- Fd-3m Mg2GeO4(111) on Immm Li2PdO2(011): r2SCAN+rVV10 work of separation (WoS) 2.29 J m-2, d_min (film–substrate) 1.82 Å, dipole-induced potential shift at the interface -1.28 eV
- P-4m2 InGaP2(100) [zincblende (110)] on P-4m2 AlGaAs2(100) [zincblende (110)]: r2SCAN+rVV10 interfacial separation energy per unit area 2.00 J m-2, closest approach of atoms across the junction 2.36 Å, dipole-induced energy shift at the interface 0.23 eV
- P63/mmc NiSb(10-11) on Pn-3m SiC2N4(110): r2SCAN+rVV10 (remark: this method failed a lab check: work of separation) work of separation (WoS) 0.54 J m-2
- Pm-3m TbMg(100) on R-3m TlBiS2(10-14): r2SCAN+rVV10 (remark: this method failed a lab check: work of separation) work of separation (WoS) 3.67 J m-2
- Fm-3m Pd(110) on F-43m AlP(110): r2SCAN+rVV10 (remark: this method failed a lab check: work of separation) work of separation (WoS) 2.82 J m-2
- Fm-3m Cs2TeBr6(111) on C2/c BiO2(111): r2SCAN+rVV10 work of separation (WoS) 0.36 J m-2, d_min (film–substrate) 3.06 Å, dipole-induced potential shift at the interface -1.01 eV
- film of TaN(100) (Fm-3m) on SrP(10-10) (P-62m): r2SCAN+rVV10 (remark: this method failed a lab check: work of separation) work of separation (WoS) 1.61 J m-2
- P4/nmm HfSiS(001) on Ia-3 Sc2O3(100): r2SCAN+rVV10 (remark: this method failed a lab check: work of separation) work of separation (WoS) 1.10 J m-2